Simulation summary

hybrid DFT (HSE06) predicts that Ag_Zn in ZnInGaO4 (IGZO) in R3m (ordered structure, +1 charge state) (remark: its small supercell probably lowers the symmetry) has a distance from Ag to O (the 5th nearest O) of 2.18 Å and a stretching force constant between Ag and O (the 5th nearest O) of 3.0 eV/Å².